r2SCAN predicts that a Se_O center in monoclinic hafnium oxide (space group No. 14) (at the O site with 3 Hf neighbors (average distance 2.08 Å), spin moment 0 μB in the +6 charge state and 1 μB in the +5 charge state, with the +5 charge state in a metastable structure) (remark: it has rearranged away from the named sites; one charge is never the lowest (negative U); an unsure charge correction; the host also self-traps holes; such barriers missed their lab check, and real ones can be far lower) has a classical capture barrier from the configuration-coordinate curves (hole capture at charge +5) of 0.19 eV and a Marcus capture barrier (hole capture at charge +5) of 0.10 eV.